HSE06 on r²SCAN+rVV10 geometries run on freestanding (001)-oriented tetragonal ZrO2 (P42/nmc) thin film with a thickness of 6 cation layers, 3.6 x 3.6 x 5.2 Å reference cell for hkl, uncovered surfaces (remark: not checked against measurements; the k-mesh can miss a band edge) finished: average ionization potential of the two surfaces = 8.33 eV, electron affinity χ (two-surface average) = 3.32 eV, calculated energy band gap (counting any surface states) = 5.01 eV
HSE06 on r²SCAN+rVV10 geometries run on a free-standing (110) film of 4 cation layers cut from rutile (P42/mnm) TiO2, 2×1 cell, with 1 H2O taken up on each face per 38 Å² cell (remark: not checked against measurements; sensitive to the arrangement of H; the k-mesh can miss a band edge) finished: average ionization potential of the two surfaces = 7.33 eV, electron affinity χ (two-surface average) = 3.67 eV, calculated energy band gap (counting any surface states) = 3.65 eV
HSE06 on r²SCAN+rVV10 geometries run on a free-standing (010) film of 6 cation layers cut from monoclinic (P21/c) Hf0.5Zr0.5O2, Hf and Zr in alternate planes, with 1 HCl taken up on each face per 27 Å² cell (remark: not checked against measurements; sensitive to the arrangement of H; the k-mesh can miss a band edge) finished: IE (higher-E_vac face) = 8.65 eV, ionization potential (IP) at the face with the lower vacuum level = 8.61 eV, electron affinity (EA) at the higher-vacuum-level face = 3.62 eV, electron affinity (EA) on the lower-vacuum-level side = 3.57 eV, calculated energy band gap (counting any surface states) = 5.04 eV
one-shot HSE06 on r²SCAN+rVV10 orbitals and geometries run on a free-standing (112) film of 8 cation layers cut from tetragonal (P42/nmc) HfO2, indexed on a 3.6 × 3.6 × 5.2 Å cell, with 1 × (O added as a peroxide) on each face per 36 Å² cell (remark: not checked against measurements; the k-mesh can miss a band edge) finished: IE (higher-E_vac face) = 7.75 eV, ionization potential (IP) at the face with the lower vacuum level = 6.69 eV, electron affinity (EA) at the higher-vacuum-level face = 3.24 eV, electron affinity (EA) on the lower-vacuum-level side = 2.17 eV, calculated energy band gap (counting any surface states) = 4.51 eV
one-shot HSE06 on r²SCAN+rVV10 orbitals and geometries run on 6-cation-layer free-standing (0001) slab of hexagonal wurtzite AlN (P63mc), 2×2 supercell, 3 OH⁻ adsorbed on the positive surface and as many H⁺ on the negative surface per 33 Å² cell (remark: this method missed its lab check; sensitive to the arrangement of H; the k-mesh can miss a band edge) finished: ionisation potential from the bulk valence band maximum at the positively polarised face = 6.43 eV, bulk-referenced ionization potential of the negatively polarized surface = 4.82 eV
one-shot HSE06 on r²SCAN+rVV10 orbitals and geometries run on 6-cation-layer free-standing (0001) slab of hexagonal wurtzite GaN (P63mc), 2×2 supercell, 3 OH⁻ adsorbed on the positive surface and as many H⁺ on the negative surface per 35 Å² cell (remark: not checked against measurements; sensitive to the arrangement of H; the k-mesh can miss a band edge) finished: ionization energy at the positive polar face = 7.49 eV, ionisation energy I of the surface with negative bound charge = 4.79 eV, E_vac − E_CBM at the positive polar face = 4.33 eV, χ (P⁻ surface) = 1.62 eV, calculated energy band gap (counting any surface states) = 3.16 eV